First-principles data

At the rev-vdW-DF2 level, 5-layer MoSe$_{2}$ with the layer registry AbA/BcB/CaC/BcB/AbA (sites labeled bottom to top, uppercase for anions and lowercase for cations) (remark: not checked against measurements; sensitive to the choice of valence shells) shows an interplanar spacing across the van der Waals gap between layers 1 and 2 from the bottom of 3.153 Å, an interplanar spacing across the van der Waals gap between layers 2 and 3 from the bottom of 3.153 Å, an interplanar spacing across the van der Waals gap between layers 3 and 4 from the bottom of 3.153 Å and an interplanar spacing across the van der Waals gap between layers 4 and 5 from the bottom of 3.153 Å.